## MoSeTe in P3m1, sheet, 2 layers
HSE06@PBE results
remark: doubtful
ionisation energy: 5.55 eV

## ordered Sn0.5Si0.5O2(1 1 0) in I41/amd, thickness t = 11.6 Å
r2SCAN results
ionisation energy: 8.31 eV

## wurtzite SiC(10-10), 13.3 Å film with H-terminated surfaces
LDA results
ionisation energy: 5.12 eV

## InAlAsSb(11-20) in R3m, thickness t = 3.9 Å
LDA results
ionisation energy: 5.04 eV